First-principles data

gas-phase ligand exchange Pt(MeCp)(CH3)3 + SiH(CH3)3 → PtH(MeCp)(CH3)2 + Si(CH3)4 by ωB97M-V//ωB97X-D3(BJ) (remark: not checked against measurements; part of the path wasn't followed, so the barrier may be higher; a far lower saddle may exist) → activation enthalpy at 298 K relative to the separated reactants on the singlet surface 175.5 kJ/mol